First-principles data

| compound | space group | case | lab value | functional | remark | surface energy [J/m²] |
|---|---|---|---|---|---|---|
| Ba10Ge7O3 | P-6m2 | (10-10) surface | - | r²SCAN | - | 0.4 |
| (110) alpha-molybdenum disilicide surface | - | - | - | r2SCAN+rVV10 | - | 2.6 |
| (101̄4) ilmenite-type manganese titanate surface | - | - | - | r2SCAN+U | - | 1.0 |
| LiMnVO₄ (lithium manganese vanadium oxide) | Cmcm | (011) slab | - | r2SCAN+U | - | 0.7 |
| (112) intermetallic Zr₆Mn₇ surface | C2/m | - | - | r2SCAN+rVV10 | - | 2.1 |
| (110) LiGe₂N₃ surface | Cmc2₁ | - | - | r2SCAN+rVV10 | - | 1.7 |
| (101̄4) NaSbTe₂ surface | R3̄m | - | - | r2SCAN+rVV10 | - | 0.3 |
| La₃SnS₆ (lanthanum tin sulfide) | Cmc2₁ | (131) slab | - | r2SCAN+rVV10 | - | 0.6 |
| (001) intermetallic Fe₈Ga surface | I4/mmm | - | - | r²SCAN | - | 2.2 |
| Ca₂InN (calcium indium nitride) | Cmcm | (011) slab | - | r²SCAN | - | 0.8 |
| (001) intermetallic NiAu₃ surface | P4/mmm | - | - | r2SCAN+rVV10 | - | 1.5 |
| (112̄1) hcp vanadium surface | P6₃/mmc | - | V (bcc, Im-3m): mean surface energy = 2.5 J/m² | r²SCAN | perhaps lowered by a distortion | 1.8 |
| (301) intermetallic PrAu₂In₄ surface | Pnma | - | - | r²SCAN | - | 0.8 |
| (105) intermetallic Sc₄Zn surface | I4/mmm | - | - | GGA-PBEsol | - | 1.4 |
| (010) wolframite indium niobate surface | - | - | - | r2SCAN+rVV10 | - | 1.1 |
| ScAl₃N₄ (scandium aluminum nitride) | I4̄2m | (110) slab | - | r²SCAN | - | 2.1 |